PBEsol predicts that ordered Ba0.5Ca0.5AuAs [P-3m1, trigonal] has a lattice constant a of 4.457 Å, a lattice constant c of 8.347 Å, a density of 8.338 g/cm³, a mean distance to the nearest neighbour of 2.809 Å and a shortest distance between two atoms of 2.578 Å.
r2SCAN+rVV10 predicts that a neutral copper-on-platinum antisite defect (Cu(Pt)) in Co3PtCu4 [P2/m, monoclinic] (32 atoms/cell) has a density of states within about 0.4 eV of the Fermi level of 0.631 states/eV per atom, a spin polarisation near the Fermi level of -55.96 %, a net spin moment of the cell of 23.23 μB and a largest spin moment on one atom of 2.004 μB.
SOGGA gives a neutral selenium vacancy (V(Se)) (next to 3 Hg and 1 Mg) in ordered Mg0.4Hg0.2Zn0.4Se [Cm, monoclinic] (pure-element reservoirs, 30-atom supercell) (remark: doubtful: it includes the strain energy of another functional's geometry) a formation energy of 1.83 eV.
PBEsol predicts that Sr2In3Bi2(110) surface [C2/m, monoclinic] (d_slab = 14.2 Å) has a mean distance to the nearest neighbour of 3.073 Å, a distance between the film's outermost nuclei of 12.33 Å and a shortest distance between two atoms of 2.882 Å.
optB88-vdW gives the neutral selenium self-interstitial (Se(i)) in HfTaSe [P4/nmm, tetragonal] (24 atoms/cell) a density of states within about 0.4 eV of the Fermi level of 0.356 states/eV per atom.
PBEsol predicts that a neutral Sb interstitial in In5P4Sb [Cm] (30-atom cell, from the pure elements) has a formation energy of 3.04 eV.
rev-vdW-DF2 gives In2Si2O7 (indium disilicate) [Fd-3m, cubic] a calculated widest gap near the Fermi level of 1.980 eV and a calculated gap between filled and empty levels of 1.980 eV.
LDA predicts that a neutral hafnium vacancy (V(Hf)) in Li2HfTeO6 [R3, rhombohedral] (pure-element reservoirs, 70-atom supercell) (remark: doubtful: it includes the strain energy of another functional's geometry) has a formation energy of 18.48 eV.
AM05 gives Ga2AlTe4 [I-42m, tetragonal] a density of states within about 0.4 eV of the Fermi level of 0.396 states/eV per atom and a highest zone-centre vibration of the computed cell of 310.1 cm⁻¹.
r2SCAN+SOC gives a neutral antimony-on-arsenic antisite defect (Sb(As)) in PtSbAs [P213, cubic] (pure-element reservoirs, 48-atom supercell) (remark: doubtful: it includes the strain energy of another functional's geometry) a formation energy of 0.30 eV.
r2SCAN gives a film, in (110) orientation, of NbNi2Sn (~11 Å thick) a calculated band gap of 0.00 eV.
HSE06 gives PdAu(100) surface [Pmma, orthorhombic] (d_slab = 4.7 Å) a density of states within about 0.2 eV of the Fermi level of 0.487 states/eV per atom.
SCAN predicts that MgRhCuSn [F-43m, cubic] has a density of states within about 0.4 eV of the Fermi level of 0.385 states/eV per atom.
HISS+SOC predicts that Sn4S3Se4Te [Pm] has a calculated widest gap near the Fermi level of 0.365 eV and a calculated gap between filled and empty levels of 0.365 eV.
r2SCAN+D3(BJ)-ATM predicts that Zn substituting for Al (site 1 of 5) in GaAl5P4As2 [P3m1] (5% Zn) (remark: doubtful: the moment doesn't fit the electron count, so bands are partly filled on this k-mesh) has a net spin moment of the cell of 0.552 μB and a largest spin moment on one atom of 0.056 μB.
r2SCAN gives ordered Mg0.25Cd0.75S0.25Te0.75(11-20) surface [P3m1, trigonal] (d_slab = 11.1 Å) an ionization potential of 5.59 eV.
PBEsol gives BaSrMgAs2(100) surface [Cmc21, orthorhombic] (d_slab = 4.5 Å) an ionization potential of 2.61 eV.
LDA gives antimony incorporated on the vanadium sublattice (Sb(V)) in C15 TaV2 [Fd-3m, cubic] (on 1 of 16 sublattice sites) (remark: doubtful: it includes the strain energy of another functional's geometry) a substitution energy of -0.46 eV.
rev-vdW-DF2 gives an isolated sheet of Ta3Te2 [I4/mmm, tetragonal] (N = 2 layers) a density of states within about 0.2 eV of the Fermi level of 0.481 states/eV per atom.
PBEsol gives TiTe4 [P4/mcc] a density of states within about 0.4 eV of the Fermi level of 0.323 states/eV per atom, a shear modulus (Hill average) of 22.76 GPa, a Young's modulus (Hill average) of 56.48 GPa, an elastic constant C11 of 88.04 GPa, an elastic constant C12 of 15.81 GPa and an elastic constant C13 of 22.65 GPa.
HSE06 predicts that As substituting for S in Zn4SSe3 [P-43m] (1 in 4) (remark: doubtful: it includes the strain energy of another functional's geometry) has a substitution energy of 2.76 eV.
r2SCAN+SOC predicts that a neutral silver vacancy (V(Ag)) (14-fold site) in Sc4ZrAg3 [P4/mmm, tetragonal] (32 atoms/cell) has a density of states within about 0.4 eV of the Fermi level of 1.026 states/eV per atom.
HSE06 gives ordered In0.8Ga0.2P(100) surface [I-4, tetragonal] (d_slab = 18.3 Å) a calculated smallest direct gap of 1.808 eV. Experimentally, bulk In0.8Ga0.2P (alloy, F-43m) has a band gap of 1.54 eV (single crystal, 300 K, direct, absorption).
HSE06 predicts that BaBiO3 (barium bismuthate) [R3, rhombohedral] has a lattice constant a of 6.092 Å and a lattice constant c of 16.85 Å.